First-principles data

With PBE+D3(BJ), we obtain for Mo2ReS5Se (Cm) an average spacing between neighboring layers of 6.043 angstrom.
With PBE+D3(BJ), we obtain for BiTaS2Se2 (Cm) an average spacing between neighboring layers of 6.099 angstrom.
With PBE+D3(BJ), we obtain for ordered Al0.5Ga0.5Cl3 (C2) an average spacing between neighboring layers of 5.870 angstrom.
Calculations on Hf2SSeTe2 (Pm) with PBE+D3(BJ) yield an average spacing between neighboring layers of 6.324 angstrom.
With rev-vdW-DF2, we obtain for SnPtSSe3 (Pm) an average spacing between neighboring layers of 5.538 angstrom.
With rev-vdW-DF2, we obtain for CdMnCl4 (P2/m) an average spacing between neighboring layers of 5.810 angstrom.
With PBE+D3(BJ), we obtain for TaWSe4 (C2/m) an average spacing between neighboring layers of 6.321 angstrom.
With PBE+D3(BJ), we obtain for ordered Hf0.5Zr0.5S2 (C2/m) an average spacing between neighboring layers of 5.736 angstrom.
Calculations on BiSb3Se2Te4 (Cm) with PBE+D3(BJ) yield an average spacing between neighboring layers of 9.808 angstrom.
With PBE+D3(BJ), we obtain for Hf2ZrSe4Te2 (C2/m) an average spacing between neighboring layers of 6.308 angstrom.
With PBE+D3(BJ), we obtain for ZrTiS2Se2 (Pm) an average spacing between neighboring layers of 5.782 angstrom.
Calculations on NbWS4 (Cm) with PBE+D3(BJ) yield an average spacing between neighboring layers of 5.887 angstrom.